Computed values

| Crystal | Symmetry | System | Method | Remark | Result |
|---|---|---|---|---|---|
| InGaZnO4 | P2/m | vacancy of In, Ga and Zn ordered in rows, charge -2, spin 1/2, on the In site with 6 O at a mean 2.19 Å, about Cs symmetry, nucleus: Ga with 5 O at 1.87 to 2.17 Å, 4.8 Å from the atom with the most spin, mean of 2 alike | PBEsol on HSE06 geometries | - | ⁶⁹Ga quadrupolar coupling constant C$_Q$ 7.32 MHz; integrated spin magnetization in the atom's Voronoi volume 0.000 electrons |
| amorphous SiO2 with 4.1 OH per nm² | - | band of the Si-O stretch of OH bonded to Si (mixed with the motion of the slab's own bonds; the lower in wavenumber of 2 such; one mode per cell) at the reacting site after the step O-H* + SiMe3(NMe2) → O-SiMe2(NMe2)* + CH4, 1.5 nm² cell | rev-vdW-DF2 | not checked against measurements; one small patch, and a learned potential made the glass; the product may have lower forms | integrated IR absorption intensity per cell, polarised along the surface normal 5.1 km/mol |
| amorphous HfO$_2$ film surface with an areal OH density of 6.7/nm² | - | reaction [CH3O3S]* + HfCp(NMe2)3 → NMe2* + [CH3O3S]Hf(C5H5)(NMe2)2* (HfCp(NMe2)3 = (cyclopentadienyl)tris(dimethylamido)hafnium) at a full inhibitor layer of methanesulfonic acid (bound by MeSO3H + OH* → CH3SO3* + H2O; 4.2 per nm²), less one molecule per cell,, 1.19 nm² cell | rev-vdW-DF2//r²SCAN+rVV10 | not checked against measurements; one patch of a glass that a learned potential made; the reference layer relaxed to a lower form | energy of the adsorbed products relative to the separated reactants -0.24 eV |
| H-terminated Si(100)-(2×1) (one H per dimer atom) | - | etch step (*O)(*Si)(*SiH)SiF + HF(g) + H2O(g) → (*Si)(*SiH)SiF2···*OH + H2O(g) (HF adding across the Si-O back bond, with H2O as the proton's relay; O inserted in one of its back bonds), 1.18 nm² cell | r²SCAN+rVV10 | this method missed its lab check on barriers | intrinsic activation barrier (referenced to the adsorbed reactants) 0.66 eV; E$_{TS}$ (relative to separated reactants) -0.30 eV; E(TS) − E(adsorbed products) 0.14 eV |